First-principles data

DFT-r2SCAN gives the Cr-In compound Cr2In (#139) a formation energy of 0.4 eV/atom.
DFT-r2SCAN gives the titanium tungsten nitride TiW3N4 (#187) a resistivity at 300 K of 42 μΩ cm.
DFT-HSE06 gives FeRu3Pt4 (I4/mmm) (remark: not the ground state; doubtful) a volume of 14 Å³/atom.
DFT-r2SCAN gives the cadmium mercury zinc telluride CdHgZn3Te5 (#160) (remark: doubtful: the k-mesh, or the interpolation on it, may be too coarse) a lattice thermal conductivity along the c axis at 300 K of 1.349 W/(m K).
DFT-r2SCAN gives Ba2MgS2Cl2 (#139) a calculated band gap of 3.0 eV.
DFT-r2SCAN predicts that the Y-Co-Al-Sn compound Y3CoAl3Sn2 (#189) has a volume of 21 Å³/atom.
PBE0-1/3 gives Na3MoO3F3 (#146) a calculated smallest direct gap of 7.288 eV.
DFT-r2SCAN predicts that the Ni-Nb-Al compound NiNbAl2 (#123) has a resistivity at 300 K of 16 μΩ cm.